DFT results

We ran GFN1-xTB (tight binding) on In2Ga2AlN5 [C2221] (+0.5% uniaxial strain along [010]) and found that its average volume per atom is 14 A^3/atom.